## tetragonal AlCuPd2(100) surface (space group No. 139), 6.0 Å film
r²SCAN results
E_vac − EF: 4.6 eV

## tetragonal AgCdMgSc3 (space group No. 139)
HSE06 results
heat of formation: -0.2 eV atom⁻¹